DFT results

| crystal | space group | system | functional | result |
|---|---|---|---|---|
| orthorhombic perovskite KNbO3 | - | - | r2SCANh | theoretical width of the largest electronic gap close to E_F 3.281 eV; theoretical energy gap between occupied and unoccupied states 3.281 eV |
| NbRuP | Pnma | (010) surface, 5.6 Å slab | DFT-PBEsol | density of states N(E) averaged over approximately E_F ± 0.2 eV 0.716 states/eV per atom |
| SrZrPd2 | P4/mmm | (110) surface, 9.6 Å slab | DFT-r2SCAN | average nearest-neighbour interatomic distance 2.817 Å; geometric slab thickness excluding atomic radii 8.315 Å; shortest interatomic distance 2.654 Å |
| NiAs-type CoSb | - | point defect Sn(Sb), 1/16 substitution | DFT-HSE06 | density of states N(E) averaged over approximately E_F ± 0.4 eV 0.459 states/eV per atom |
| Pb2CdO2I2 | - | sheet | HISS | conduction band minimum below the vacuum level 2.8 eV |
| LaCrP2O8 | P-3 | Ge substituting for P, 1 in 6 | DFT-PBEsol | net spin magnetic moment per cell 8 μ_B; maximum local spin moment 2.220 μ_B |
| Sc4ZrNi2Bi | Fmmm | Mg substituting for Bi, 1 in 4 | DFT (LDA) | density of states N(E) averaged over approximately E_F ± 0.4 eV 1.186 states/eV per atom |
| fergusonite YNbO4 | - | point defect Lu(Y), 1/4 substitution | PET-OMat-S (machine-learned potential) | ΔE_sub -0.1 eV |